| Compound | Symmetry | Case | Method | Remark | Result |
|---|---|---|---|---|---|
| Sr2HfMnO6 | P4/mmm | - | r2SCAN | not the ground state | magnetic moment 0.31 μB/atom |
| Li3Au5 | P3m1 | - | WC | - | density of states within about 0.2 eV of the Fermi level 0.326 states/eV per atom |
| Pb2MgSSe2 | Immm | +2% biaxial strain in the (010) plane | PBEsol | - | lattice constant a 4.136 Å; lattice constant b 5.938 Å; lattice constant c 12.68 Å; density 6.703 g/cm³; mean distance to the nearest neighbour 2.840 Å; shortest distance from Se to its first shell of neighbours 2.775 Å |
| ZnS | P63/mmc | - | PBEsol | - | energy relative to the zinc blende structure 294.5 meV/atom |
| Mg3Ir | P63/mmc | +1.5% biaxial strain in the (0001) plane | r2SCAN | - | density of states within about 0.2 eV of the Fermi level 0.319 states/eV per atom |
| ordered In1.5Al0.5O3 | R3 | - | SevenNet-0 (machine-learned potential) | - | volume 12.0 Å³/atom |
| Mg2AgCd | Fm-3m | [111] axis strained uniaxially by -1% | PBEsol | - | density of states within about 0.2 eV of the Fermi level 0.274 states/eV per atom; mean Fermi velocity 12.58 10⁵ m/s; energy relative to the unstrained cell 0.779 meV/atom; uniaxial stress, positive in tension -1.242 GPa |
| Sr3SiSe | P3m1 | - | HSE06@PBE | - | calculated band gap 0.98 eV |
| Na5LiS6 | Amm2 | - | LDA | - | volume 20.3 Å³/atom |
| WMoSe4 | - | sheet | HSE06 | doubtful: the k-points may have missed a band edge, or a crossing of bands | electron affinity 5.06 eV |
| TlGaSeTe | P-6m2 | [1-100] axis strained uniaxially by -1.5% | PET-OMat-S+D3(BJ) (machine-learned potential) | - | volume 29.5 Å³/atom |
| AgCo3 | Pm-3m | - | PBE | - | volume 12.6 Å³/atom |